Calculated properties

We ran r²SCAN on Ga9KFr2 (I-4m2, no. 119) and found that its hole effective mass in the ab plane is 0.18 m0 and its c-axis hole mass mh,c is 0.94 m0. When strontium borohydride (Pbcn, no. 60) is calculated with r²SCAN, the c-axis hole mass mh,c is 1.8 m0, the b-axis hole mass mh,b is 1.8 m0 and the hole mass along the a-axis is 2.0 m0. When CeK2Si3O9 (P6_3/m, no. 176) is calculated with r²SCAN, the hole effective mass in the ab plane is 18 m0 and the c-axis hole mass mh,c is 1.6 m0. When NaLiFePO4F (Pnma, no. 62) is calculated with r2SCAN+U, the b-axis hole mass mh,b is 3.4 m0. When C12H10Co2O11S2 (C2/c, no. 15) is calculated with r2SCAN+rVV10, the c-axis hole mass mh,c is 29 m0. We ran r2SCAN+rVV10 on GaPH4Cl4 (I41/a) and found that its hole effective mass in the ab plane is 4.5 m0 and its c-axis hole mass mh,c is 18 m0. When Lu6Si4O17 (P2/c, no. 13) is calculated with r²SCAN, the c-axis hole mass mh,c is 1.2 m0. When C9H10ClNO3S (P-1, no. 2) is calculated with r2SCAN+rVV10, the b-axis hole mass mh,b is 2.2 m0 and the hole eff. mass (6° from c) is 22 m0.